At the r2SCAN level, Mo segregant at the Al-terminated Ir(111)/α-Al2O3(0001) coincidence interface (minimum-energy site, areal solute density 1/0.77 nm⁻², commensurate 3:1 surface cells, θ = 30°, ε(Al2O3) = -1.1%, -1.1%) (remark: an idealized interface, with no sites tried inside the Al2O3) shows a shortest Mo–Ir interatomic distance involving the solute of 2.65 Å, a Bader partial charge of the Mo impurity atom of 1.27 e and a V_Voronoi of the Mo solute of 13.8 Å3.